Calculated properties

Task: estimate the DFT (r2SCAN) result for Hf3V4Fe2 (P-1).
Answer: orbital-resolved DOS at EF for Hf 5d (eV⁻¹ per Hf atom) 0.48, orbital-resolved DOS at EF for V 3d (eV⁻¹ per V atom) 0.76 and orbital-resolved DOS at EF for Fe 3d (eV⁻¹ per Fe atom) 0.38

Task: estimate the DFT (r2SCAN) result for TiPd4Zn3 (I4/mmm).
Answer: shear elastic modulus 60.9 GPa, elastic modulus 163 GPa, ν 0.33, ρ 9.74 g cm⁻³, bulk modulus B 164 GPa and universal anisotropic index 1.1

Q: What does DFT (r2SCAN) give for YCr6Ge6 (Amm2)?
A: The V/N is 15.8 Å³ per atom.

Q: What does DFT (r2SCAN) give for Ca2IrPt3Si4 (P-4m2)?
A: The formation energy per atom is -1.02 eV/atom.

Task: estimate the r2SCAN+rVV10 result for La3NSe3 (Pnma).
Answer: bulk modulus K 51 GPa

Q: What does DFT (r2SCAN) give for Ta2WGa2 (P4/mbm)?
A: The formation energy per atom is -0.22 eV/atom.

Q: What does DFT (r2SCAN) give for Ge2TeS (P21/m)?
A: The elastic modulus c44 is 29.3 GPa, the elastic modulus c55 is 7.1 GPa, the elastic modulus c66 is 12.3 GPa, the elastic modulus c15 is -1.1 GPa, the elastic modulus c25 is -4.0 GPa and the elastic modulus c35 is -1.4 GPa.

Task: estimate the r2SCAN+rVV10 shifted to the HSE06 gap result for SbTeI (C2/m).
Answer: refractive index extrapolated to infinite wavelength 3.42, optical dielectric constant 11.7, real refractive index (589 nm) 4.48, birefringence in the long-wavelength limit 0.598, 589 nm birefringence 1.545 and direct absorption edge (α = 1 μm⁻¹) 1.67 eV